DFT results

Q: What does PBEsol+U give for LiAlS2 (R-3m)?
A: The electron effective mass m* is 0.51 m_e.

Q: What does r2SCAN+D3(BJ) give for CaPS3 (R-3)?
A: The electron effective mass m* is 0.92 m_e.

Q: What does PBEsol give for InAl5Sb6 (Pm) (+1% biaxial strain in (001), no Poisson relaxation) (remark: doubtful: the result may have an error that comes from the set-up or the analysis)?
A: The electron effective mass m* is 0.15 m_e.

Q: What does PBEsol give for beta-Zn2V2O7 (-1.5% (001) biaxial strain) (remark: doubtful: it relaxed to a cell whose proportions differ from the given one's by over 8%)?
A: The electron effective mass m* is 1.32 m_e.

Task: estimate the HSE12 result for PbMgZn2Te4 (P3m1).
Answer: electron effective mass m* 0.69 m_e

Task: estimate the r2SCAN result for ordered Zn0.4Cd0.6Se0.1S0.1Te0.8 (P1) (+1% biaxial strain in (001), no Poisson relaxation).
Answer: electron effective mass m* 0.10 m_e

Q: What does rSCAN give for BrI (Cmcm) (-2% (001) biaxial strain)?
A: The electron effective mass m* is 0.82 m_e.

Task: estimate the r2SCAN result for ordered Hg0.2Mg0.4Zn0.4Se0.2Te0.8 (Cm) (+2% biaxial strain in (010), no Poisson relaxation).
Answer: electron effective mass m* 0.10 m_e